Computed values

With DFT-PBEsol, we obtain for HgZn5S5Se in P3m1 an elastic Debye temperature of 286.1 K.
Calculations on intermetallic ZrAlNi6 in P4/mmm with DFT-PBEsol yield an elastic constant C33 of 273.2 GPa, an elastic constant C44 of 122.2 GPa, a Poisson's ratio (Hill average) of 0.311, a longitudinal speed of sound in a polycrystal of 6.118 km/s, a transverse speed of sound in a polycrystal of 3.207 km/s and an elastic Debye temperature of 469.5 K.
Calculations on intermetallic PdRu6 in R-3m with hybrid DFT (HSE06) yield a volume of 13.5 Å³ per atom.
Calculations on lead titanium oxide (PbTiO3) in Amm2 with hybrid DFT (HSE06) yield a calculated band gap of 3.10 eV.
Calculations on intermetallic FeNi4Zn3 in P4/mmm (-1% biaxial strain in the (001) plane) with DFT-PBEsol yield an energy relative to the unstrained cell of 0.952 meV/atom and a mean in-plane stress, positive in tension of -1.405 GPa.
Calculations on tin bismuth sulfide (SnBi4S7) in Cm with rev-vdW-DF2 yield a mean electron mass of 0.24 electron masses.
With DFT (r2SCAN), we obtain for cubic perovskite PbCsBr3 a mean electron mass of 0.23 electron masses.
With rev-vdW-DF2, we obtain for PbSi2C2 in R3m a calculated band gap of 0.00 eV.